With OFR2, we obtain for TiNb<sub>2</sub>Mo<sub>3</sub> (Cmm2) a DOS near E<sub>F</sub> (about ±0.4 eV) of 0.968 states/eV per atom.
Calculations on Ta substituting for Cd in CdO (Fm-3m) (1 in 16) with GGA-PBEsol yield a DOS near E<sub>F</sub> (about ±0.4 eV) of 0.094 states/eV per atom.
Calculations on V<sub>6</sub>CoRh (Pm-3) with DFT-LDA yield a DOS near E<sub>F</sub> (about ±0.4 eV) of 1.056 states/eV per atom.
Calculations on TaW<sub>2</sub>MoS<sub>8</sub> (P1) with rVV10 yield a DOS near E<sub>F</sub> (about ±0.4 eV) of 0.276 states/eV per atom.
Calculations on Ca<sub>2</sub>Au<sub>8</sub>Sn (P-1) with r²SCAN yield a DOS near E<sub>F</sub> (about ±0.4 eV) of 0.319 states/eV per atom.
With GAM, we obtain for the point defect Co<sub>Cr</sub> in CrPt<sub>2</sub>Ni (P4/mmm) (1 in 8) a DOS near E<sub>F</sub> (about ±0.4 eV) of 1.319 states/eV per atom, a spin polarisation near the Fermi level of 14.23 %, a net spin magnetic moment per cell of 29.56 μ_B and a largest local magnetic moment (spin contribution) of 3.011 μ_B.
Calculations on Ti4N (Pm-3m) with r²SCAN yield a DOS near E<sub>F</sub> (about ±0.4 eV) of 0.947 states/eV per atom.
With BEEF-vdW, we obtain for V2MoNi (P4/mmm) a DOS near E<sub>F</sub> (about ±0.4 eV) of 1.242 states/eV per atom.